Computed values

rev-vdW-DF2 predicts that Sc2Ge2SeS4 [P3m1] has a mixing energy relative to Sc2Ge2Se5 and Sc2Ge2S5 in the P-3m1 structure of 15.30 meV/atom.
PET-OMat-S (machine-learned potential) predicts that Sc2Ge2Se3S2 [No. 164] (remark: doubtful: it includes the strain energy of another functional's geometry) has a mixing energy relative to Sc2Ge2Se5 and Sc2Ge2S5 in the P-3m1 structure of 20.04 meV/atom.